With PBEsol, we obtain for tetragonal LiC in I4₁/acd, no. 142 a density of 1.369 g/cc, a nearest-neighbor distance averaged over all atoms of 1.725 Å, a unit cell dimension a of 5.933 Å, a cell length c of 10.45 Å and an average distance from the Li site to its 6 nearest neighbors of 2.295 Å. In the lab, LiC (orthorhombic, Immm) shows a density of 1.31 g/cm³ (X-ray).
Calculations on tetragonal CaZrPd₆B in P4mm, no. 99 with PBEsol yield a density of 9.337 g/cc, a nearest-neighbor distance averaged over all atoms of 2.468 Å, a unit cell dimension a of 3.990 Å, a cell length c of 8.722 Å and an average first-shell bond length around the Pd site of 2.748 Å.